Computed values

r2SCAN run on Mo (No. 229), ordered substitutional alloy with Os occupying 1/16 of the Mo sites, charge-neutral Mo15Os cell with Pm-3m symmetry (remark: good to about 1 Å³) finished: (V_alloy − V_host) per Os atom = -1.7 Å³